Task: estimate the HISS result for the (010) surface plane of Sc₆Ir₅Pt (space group Cmmm) (13.3 Å film).
Answer: computed band-gap energy 0.00 eV